{"formula": "Zr3VC4", "sg": "Pm-3m", "case": "tantalum at the vanadium position, 1 in every 4 substituted", "xc": "r2SCAN", "energy of substitution [eV]": -1.65}